First-principles data

a free-standing (-101) film of 8 cation layers cut from monoclinic (P21/c) HfO2 (with 1 HCl taken up on each face per 35 Å² cell) was studied in r2SCAN+rVV10 (remark: not checked against measurements), where its surface stress along the 5.18 Å cell edge (tensile positive) equals 0.54 N/m, its surface stress f⊥ (perpendicular to the 5.18 Å cell edge, positive for tension) equals 2.64 N/m and its magnitude of the shear component of the surface stress along the 5.18 Å axis equals 0.01 N/m.